Calculated properties

WCrCN [I4̄m2, No. 119] (at 6 GPa) was studied in r²SCAN, where its calculated bandgap equals 0.00 eV.